Computed values

Calculations on thermal ALD of Pt on Pt(111) from Pt(CH3)2(cod), then H2 (doses: 10 Pa for 2 s then 100 Pa for 10 s, with 5 s purges, cod: 1,5-cyclooctadiene) with a mean-field microkinetic model on rev-vdW-DF2 (worse than guessing on published processes) (remark: this model missed its lab check; the precursor already loosens a ligand as it lands; the model has no sink for the precursor's carbon, so any that stays limits growth; self-limited growth, with solid C favoured) yield a net Pt growth per cycle at 300 °C of 0.36 atoms/nm² and a net Pt growth per cycle at 400 °C of 2.3 atoms/nm².